Calculated properties

| Compound | System | Theory | Remark | Quadrupole coupling eQVzz/h of ⁷³Ge [MHz] | Net spin on the atom (in its Voronoi cell) [electrons] |
|---|---|---|---|---|---|
| α-quartz GeO2 | oxygen divacancy, charge +1, spin 1/2, about C1 symmetry, nucleus: Ge with 4 O at 1.70 to 1.92 Å, part of the defect, 4.74 Å from the atom with the most spin | DD-PBE0 on HSE06 geometries | this charge is never the stable one | -67.0 | 0.000 |